First-principles data

| Compound | Case | Functional | Remark | Fermi contact term for ¹¹⁵In [MHz] | Smallest-magnitude principal value of the ¹¹⁵In hyperfine tensor [MHz] | Principal ¹¹⁵In hyperfine coupling constant of intermediate magnitude [MHz] | Largest-magnitude principal value of the ¹¹⁵In hyperfine tensor [MHz] |
|---|---|---|---|---|---|---|---|
| low-density a-InGaZnO₄ model with ρ = 4.75 g·cm⁻³ | In atom (neighbours O at 2.09, 2.13, 2.20, 2.25, 2.30 and 2.44 Å; nearest metal Zn at 2.88 Å; 3.87 Å from the defect) at an O vacancy (charge +1; the missing O was bonded to 1 In and 3 Zn; nearest metals In at 2.1 Å, Zn at 2.1 Å, Zn at 2.4 Å, Zn at 3.0 Å and Zn at 3.1 Å) | HSE06 on r2SCAN geometries | not checked against measurements; a learned potential made the glass; it may ionize in a larger cell; this method's Ga and In couplings were 30 to 70% too small in two measured radicals; the isotropic part lacks core polarization; this form is never the stable one in HSE06 | 137 | 136 | 137 | 138 |